{"formula": "CaLu2O4 (calcium lutetium oxide)", "sg": "Fd-3m", "xc": "r2SCAN", "gap slope with pressure [meV/GPa]": 28.0, "theoretical gap slope with log volume [eV]": -3.65, "theoretical least direct gap slope with log volume [eV]": -3.42, "hydrostatic bulk modulus [GPa]": 130}
{"formula": "intermetallic FeCo2Pt5", "sg": "Pbam", "xc": "r2SCAN", "magnetisation [T]": 0.94, "spin polarisation at Fermi level [%]": -37}
{"formula": "BaLaPt8B2 (barium lanthanum platinum boride)", "sg": "P6/mmm", "xc": "r2SCAN", "states at Fermi level with spin-orbit coupling [per eV per atom]": 0.32}
{"formula": "Au3VTe4 (gold vanadium telluride)", "sg": "P-43m", "xc": "r2SCAN+rVV10 shifted to the HSE06 gap", "refractive index at long wavelengths": 3.53, "electronic permittivity": 12.4, "refractive index at 589 nm": 3.38, "onset of direct absorption at 1 per μm [eV]": 1.48, "theoretical onset above band gap [eV]": 0.57, "onset of direct absorption at 10 per μm [eV]": 1.66}
{"formula": "CeO2SeY", "sg": "Cm", "xc": "r2SCAN", "magnetisation [T]": 0.12}
{"formula": "AgPd2AuF8 (silver palladium gold fluoride)", "sg": "P-1", "xc": "r2SCAN+rVV10", "elastic constant (C24) [GPa]": -3.1, "elastic constant (C25) [GPa]": -9.4, "elastic constant (C26) [GPa]": -4.1, "elastic constant (C34) [GPa]": 2.5, "elastic constant (C35) [GPa]": -20.1, "elastic constant (C36) [GPa]": 1.9}
{"formula": "Zr2Rh3In2", "sg": "R-3m", "xc": "r2SCAN", "electrons per atom (filled shells, Zr 4d)": 2.8, "band centre from the Fermi level (filled shells, Zr 4d) [eV]": -3.01, "electrons per atom (filled shells, Rh 4d)": 8.3, "band centre from the Fermi level (filled shells, Rh 4d) [eV]": -3.03, "electrons per atom (filled shells, In 5s)": 1.1, "band centre from the Fermi level (filled shells, In 5s) [eV]": -6.41}
{"formula": "BaNiPuSe3", "sg": "Cmcm", "xc": "r2SCAN+rVV10", "mean Bader charge (Ba) [e]": 1.43, "mean Bader charge (Ni) [e]": 0.23, "mean Bader charge (Pu) [e]": 1.67, "mean Bader charge (Se) [e]": -1.11}
{"formula": "ordered Ba0.5Sr0.5RhSi", "sg": "P4mm", "xc": "r2SCAN+rVV10", "volume [Å³ per atom]": 26.0}
{"formula": "CaMg14Si (calcium magnesium silicide)", "sg": "Amm2", "xc": "r2SCAN", "theoretical band gap [eV]": 0.00}
{"formula": "C13H22N2O", "sg": "P-1", "xc": "r2SCAN+rVV10", "elastic constant (C45) [GPa]": 0.7, "elastic constant (C46) [GPa]": 1.1, "elastic constant (C56) [GPa]": 0.7}
{"formula": "O5Pb3Te", "sg": "Cmc21", "xc": "r2SCAN+rVV10", "electrons per atom (filled shells, Te 5p)": 2.0, "band centre from the valence band top (filled shells, Te 5p) [eV]": -4.37, "electrons per atom (filled shells, O 2p)": 4.9, "band centre from the valence band top (filled shells, O 2p) [eV]": -2.61}
{"formula": "Sc8Ni2Ag", "sg": "C2/m", "xc": "r2SCAN", "elastic constant (C46) [GPa]": 3.4}
{"formula": "Cu3GaSe4", "sg": "I-42m", "xc": "r2SCAN", "plasma frequency [eV]": 3.60, "rms Fermi velocity [×10⁵ m/s]": 3.81, "resistivity times mean free path [×10⁻¹⁶ Ω m²]": 16.1, "lowest plasma frequency [eV]": 3.58, "highest plasma frequency [eV]": 3.61, "resistivity times mean free path along best axis [×10⁻¹⁶ Ω m²]": 15.9}
{"formula": "MnMoSe4 (manganese molybdenum selenide)", "sg": "P-6m2", "xc": "r2SCAN", "Curie Weiss temperature [K]": -1060}
{"formula": "Rb3Ag2Br7 (rubidium silver bromide)", "sg": "I4/mmm", "xc": "r2SCAN+rVV10", "states at the Fermi level per eV per atom of its element (Ag 4d)": 0.29, "states at the Fermi level per eV per atom of its element (Br 4p)": 0.21}